{"compound": "ScHfCuGa", "space_group": "F-43m", "method": "r2SCAN", "magnetisation [T]": 0.14, "spin polarisation at Fermi level [%]": -10}
{"compound": "K3CuMg2F9", "space_group": "C2/m", "method": "r²SCAN shifted to the HSE06 gap", "refractive index at 589 nm (at 34° from c)": 1.41, "refractive index at 589 nm (along b)": 1.41, "refractive index at 589 nm (at 36° from a)": 1.43}
{"compound": "BaAu10Bi", "space_group": "Pmmm", "method": "r2SCAN", "absorption of a small sphere in water (400 to 700 nm) [μm²/μm³]": 21, "absorption of a small sphere in water (700 to 1350 nm) [μm²/μm³]": 4.7}
{"compound": "MgRh3Sn2", "space_group": "Cmmm", "method": "r2SCAN", "volume [Å³/atom]": 16.1}
{"compound": "Na3YU2Se6", "space_group": "C2/m", "method": "r²SCAN+rVV10 shifted to the HSE06 gap", "theoretical onset above band gap [eV]": 0.01, "onset of direct absorption at 10 per μm [eV]": 1.32, "direct absorption at 589 nm [per μm]": 20, "efficiency of an ideal solar cell 0.5 μm thick by direct absorption [%]": 32.7}
{"compound": "Na3MoH8", "space_group": "I-42m", "method": "r2SCAN", "hole mass (in the ab plane) [m_e]": 16, "hole mass (along c) [m_e]": 24}
{"compound": "Sm3Ti3O8Se2", "space_group": "P2_1/m", "method": "HSE06", "remark": "4f levels left out", "theoretical band gap [eV]": 1.64}
{"compound": "Ni3Ir2Ga3", "space_group": "Cmmm", "method": "r2SCAN", "states at the Fermi level [per eV per atom]": 0.49}
{"compound": "BaPtIn2Sn", "space_group": "I4mm", "method": "HSE06", "theoretical band gap [eV]": 0.00}
{"compound": "SrCaPdAu", "space_group": "F-43m", "method": "r2SCAN", "permittivity at 633 nm (ε1)": -8.0, "permittivity at 633 nm (ε2)": 17}
{"compound": "Na3GaBr4", "space_group": "Cmmm", "method": "r²SCAN+rVV10", "hole mass (along a) [m_e]": 0.91, "hole mass (along c) [m_e]": 2.9, "hole mass (along b) [m_e]": 4.2}
{"compound": "Li3Al2VO6", "space_group": "C2/m", "method": "r²SCAN+U", "formation energy [eV/atom]": -2.83}